Computed values

crystal & method & remark & reaction barrier referenced to the separately adsorbed reactants [eV] \\
\hline
elementary step CH3C(CH3)O* + O* → CH3C(CH2)O* + OH* on Ru(0001) & r2SCAN+rVV10//rev-vdW-DF2 & the same calculation in rev-vdW-DF2 missed its lab check; the barrier may be too low, as DFT didn't follow the whole path & 1.04 \\